Simulation summary

1. NH2/H-terminated AlN(10-10), with one NH2 per surface Al and one H per surface N, reaction N-H* + N-Ta(NH2)4* → (N)2Ta(NH2)3* + NH3 (condensation; following N-H* + TaCl5 → N-TaCl4* + HCl and then N-TaCl4* + NH3 → N-TaCl3(NH2)* + HCl and then N-TaCl3(NH2)* + NH3 → N-TaCl2(NH2)2* + HCl and then N-TaCl2(NH2)2* + NH3 → N-TaCl(NH2)3* + HCl and then N-TaCl(NH2)3* + NH3 → N-Ta(NH2)4* + HCl; the grafted Ta is bonded to one N of the surface), 0.93 nm² surface cell: r2SCAN+rVV10 (remark: a surface group had already gained or lost an atom, unlike in the equation; the starting fragment isn't quite the equation's) length of the new Ta-N bond in the product 2.12 Å